Within r2SCAN-D4//ωB97X-D3(BJ), the gas-phase dissociative electron attachment e⁻ + Co(OMe) → Co⁻ + OCH3 (remark: not checked against measurements; a ground state's spin is unsure) is found to have a 0 K thermochemical threshold energy of 2.00 eV.
the transition state for gas-phase oxidative addition of H₂ to RhCl₃ to give RhH₂Cl₃ (step 2 of 2 along the singlet reaction coordinate) was studied in ωB97X-D3(BJ), where its imaginary-mode wavenumber (magnitude) equals 128 cm-1 and its sum of Hirshfeld charges on the atoms of the first reactant equals -0.13 e.
An ordered monolayer of the thiol C12H23F3S (R-SH → RS* + ½ H2, R = 12,12,12-trifluorododecyl) on bare W(110) (4.04 molecules per nm², 2 per cell) was studied in r2SCAN+rVV10 on rev-vdW-DF2 geometries (remark: this kind of calculation missed its lab check; such changes were mostly too negative), where its work-function modification Δϕ due to the coating equals -1.10 eV.
Within HSE06 on r2SCAN+rVV10 geometries, vacancy-compensated Y-doped HfO₂ in the antipolar Pbca structure, 12.5% Y on cation sites, 3.12% V_O on O sites (fully relaxed, single Hf₂₈Y₄O₆₂ SQS) (remark: not checked against measurements) is found to have a highest occupied electronic level measured from that of the polar Pca2_1 structure, with energies lined up at the anions of -0.07 eV and a conduction band minimum relative to that of the polar Pca21 phase (aligned at the anions) of -0.02 eV.
A F–vacancy defect pair (F_{O}–V_{O}) in monoclinic HfO₂ (P2₁/c, #14) (on O bonded to 4 Hf at 2.20 Å on average and O bonded to 3 Hf at 2.08 Å on average, magnetization 0 μB per cell at charge -1 and 1 μB per cell at charge -2) was studied in DD-r2SCAN, where its (-2/-1) defect level above the top of the valence band equals 6.09 eV and its (-2/-1) defect level below the bottom of the conduction band equals 0.49 eV.
Within B2GP-PLYP-D3(BJ)//ωB97X-D3(BJ), the gas-phase dissociation Ga(C5Me5) → Ga + C5Me5 (remark: not checked against measurements) is found to have a BDE(0 K) of 3.55 eV.
Within r²SCAN, a (415̄1) twin boundary in MoP with the WC structure is found to have a distance from the center of the largest interstitial hole to the nearest nucleus of 2.14 Å.
Within RPBE, Ir/Ir(111), single adatom at an A-type step with alternating Ir and W edge atoms (remark: the added element's arrangement is assumed) is found to have an energy change for attachment to the step from the lower terrace, relative to the terrace site of -1.653 eV.
the gas-phase dissociation Et2O → OEt + C2H5 (parent molecule: diethyl ether) was studied in r2SCAN-D4//ωB97X-D3(BJ) (remark: not checked against measurements; a structure keeps a stray imaginary mode), where its BDE(0 K) equals 3.18 eV.
Within B2GP-PLYP-D3(BJ)//ωB97X-D3(BJ), dissociative electron attachment to gas-phase Zr(SH)₄ forming SH⁻ and Zr(SH)₃ (remark: not checked against measurements) is found to have a 0 K thermochemical threshold energy of 1.74 eV.
Within B2GP-PLYP-D3(BJ)//ωB97X-D3(BJ), the gas-phase dissociation Ni(CO)2(py) → Ni(CO)2 + pyridine (py: pyridine) (remark: not checked against measurements) is found to have a BDE(0 K) of 1.45 eV.
Within r2SCAN-D4//ωB97X-D3(BJ), the gas-phase electron-impact dissociative ionization LaCl + e⁻ → Cl⁺ + La + 2e⁻ (remark: not checked against measurements; includes a large, rough spin-orbit shift; a ground state's spin is unsure; an atom's spin-orbit lowering may be too small) is found to have a 0 K thermochemical threshold energy of 18.14 eV.
Within transition-state theory on r2SCAN+rVV10, the reaction MoCl5 → MoCl4* + Cl* at a full inhibitor layer of CF3C2H4SH (bound by CF3C2H4SH + OH* → C3H4SF3* + H2O; 2.7 per nm²) on amorphous Al2O3 with 7.2 OH per nm² (1.11 nm² cell, gas at 10 Pa) (remark: not checked against measurements; a product has no bond to the surface, and might desorb; a surface atom is drawn up, over an unknown barrier; from a constrained structure, not a true saddle; one patch of a glass that a learned potential made; other bonds change too; the product can fall back, so it assumes a further step that takes 1 s; the slab has a lower form; with estimated vibrations) is found to have a common logarithm of the net per-site reaction rate in s⁻¹ at 250 °C, competition from other reactions ignored of -2.2, a common logarithm of the net per-site reaction rate in s⁻¹ at 400 °C, competition from other reactions ignored of -2.0 and a common logarithm of the net per-site reaction rate in s⁻¹ at 550 °C, competition from other reactions ignored of -4.1.
Within DD-r2SCAN, a substitutional Sb impurity at the Si site (Sb_{Si}) in β-Si₃N₄ (most favourable atomic arrangement for each defect charge) (remark: not checked against measurements) is found to have a relaxation volume ΔV_rel of the +1 charge state, Fermi energy at the valence band edge of 9.5 Å3, a relaxation volume ΔV_rel of the +1 charge state, Fermi energy at the conduction band edge of 11.8 Å3, a dΔE_f/dε for (001) in-plane biaxial strain (positive in tension), q = +1, εF = 0 at the VBM of -249 meV/%, a minimum ∂E_form/∂ε over orientations, uniaxial tension along [100] with lateral relaxation, charge state +1, Fermi level at Ev of -85 meV/% and a maximum strain derivative of the defect formation energy over orientations, uniaxial tension along [100], charge state +1, Fermi level at the VBM of -63 meV/%.
Within r2SCAN+rVV10, a surface Ru atom (bonded to 12 Ru; 3.2 Å below the surface's top heavy atom; one of 16 alike) of 0.25 ML O(hcp)/Ru(0001)-(2×2) is found to have a minimum bond distance r_min(Ru–Ru) of 2.55 Å and a d_max(Ru–Ru) of 2.75 Å.
Within r²SCAN, Cu (Fm-3m) (in shear on (111) along [11-2], other stresses relaxed) is found to have a normal strain εn across the shear plane at γ = 1.4% of 0.0 %, a normal strain εn across the shear plane at γ = 3.5% of 0.0 %, a normal strain εn across the shear plane at γ = 7% of 0.1 %, a normal strain εn across the shear plane at γ = 10.5% of 0.2 %, a normal strain εn across the shear plane at γ = 12.2% of 0.3 % and a normal strain εn across the shear plane at γ = 14% of 0.3 %.